formula  symmetry  functional  ΔE$_f$ [eV per atom]
Sr$_4$InP (strontium indium phosphide)  No. 123  DFT-r2SCAN  -0.68